In₃Ga₂As₅ (indium gallium arsenide) (R3m), +0.8% isotropic strain within the (112̄0) plane / r2SCAN / volume: 26.5 Å³/atom